Simulation summary

compound  space group  system  method  remark  result
Ga4P3As  P2221  -  DFT (r2SCAN)  -  unit-cell parameter a 5.508 Å; b lattice parameter 10.99 Å; cell length c 5.507 Å
Mo7W5  C2/m, #12  Mn_W (next to 6 Mo and 2 W), 1 out of 15  DFT (r2SCAN)  doubtful  net spin magnetisation per cell 2.905 μ_B